DFT results

crystal; space group; case; functional; result
BaMnAs; No. 129; lattice fixed to that of BaMnP; v2-sregTM; "D(E) averaged from about 0.2 eV below to about 0.2 eV above EF 0.584 states/eV per atom; spin polarisation near the Fermi level -28.01 %; largest local spin magnetic moment μ_spin 2.022 μB"
Pt3Ni3GeSi2; No. 119; -; PBEsol; D(E) averaged from about 0.2 eV below to about 0.2 eV above EF 0.325 states/eV per atom